r2SCAN meta-GGA predicts that the double perovskite Ba2MnMoO6(110) surface (Fm-3m) has an ionization energy of 4.21 eV.
r2SCAN meta-GGA predicts that the point defect P_i in ZrNb5C4 (C2/m) has a binding energy of one added P atom of 0.62 eV, a volume that one added P atom takes up of 14.1 Å³ and a change of the cell's net moment with one P atom added of 0.00 μB.
r2SCAN meta-GGA predicts that Zr3C (R-3m) has an energy of formation of -0.47 eV/atom.
r2SCAN meta-GGA predicts that AlZr3N2 (P63/mmc) (face: (0 0 1)) has a surface energy of the lowest termination of (001) of 2.04 J/m² and a work function of the lowest termination of (001) of 4.05 eV.
r2SCAN meta-GGA gives In28Ga3O45(BO3) (P1) (no spin) a volume of 12.7 Å³/atom.
r2SCAN meta-GGA predicts that Ta18HgGe11 (C2) has a density of 14.12 g/cm³, an energy above competing phases of 131 meV/atom, a cohesive energy of 6.48 eV/atom and a states at Fermi level of 0.48 per eV per atom.
r2SCAN meta-GGA gives SrSCl (Cmce) a density of 3.27 g/cm³, an energy above competing phases of 83 meV/atom and a cohesive energy of 4.18 eV/atom.
DFT (PBEsol) predicts that the HfNi6Si4(10-14) surface (R-3m) (no spin) has a work function of 4.76 eV.